Calculated properties

a-In–Ga–Zn–O with cation ratio In:Ga:Zn = 1:3:6, Zn atom (neighbours O at 1.88, 1.90 and 1.93 Å; nearest metal Zn at 2.84 Å; 2.27 Å from the defect) at an O vacancy (charge +2; the missing O was bonded to 1 Ga and 2 Zn; nearest metals Zn at 2.3 Å, Zn at 2.4 Å, Zn at 2.9 Å, Ga at 3.0 Å and Ga at 3.1 Å) | r2SCAN meta-GGA (remark: not checked against measurements; a learned potential made the glass; includes a lasting rearrangement of the glass; without the cell's charged background, about 0.2 eV higher per unit of positive charge; with the core hole its sign may differ) | initial-state Zn 1s binding-energy shift (relative to its element's mean in the defect-free film) 0.68 eV | initial-state Zn 1s binding-energy shift (relative to the same atom without the defect) 0.66 eV
TiAl3 (titanium trialuminide) in I4/mmm, one He atom captured by the Ti monovacancy | RPBE on rescaled r²SCAN geometries (remark: not checked against measurements) | log10 of the vacancies per host atom needed to trap half of the He (100 °C) -34.3 | log10 of the vacancies per host atom needed to trap half of the He (400 °C) -19.2 | log10 of the vacancies per host atom needed to trap half of the He (800 °C) -12.3
SiH3Cl adsorbed on Si-terminated TaSi2(10-12) precovered with 6.5 I per nm², slab area 1.53 × 10⁻¹⁴ cm² per cell | optB88-vdW//rev-vdW-DF2 (remark: a rough estimate, and no saddle; the path's top lies elsewhere) | energy to press the molecule through the layer, relative to the gas 1.44 eV
pristine (110) facet of Mo, ordered monolayer of C6H6O (R-OH → RO* + ½ H2, R = phenyl), grafting density 4.09 molecules/nm², 2 per simulation cell | optB88-vdW on rev-vdW-DF2 geometries (remark: not checked against measurements; a ring has leant over, and binds through its carbons) | reaction energy per molecule (from the uncoated surface and the gas, negative if favourable) -2.11 eV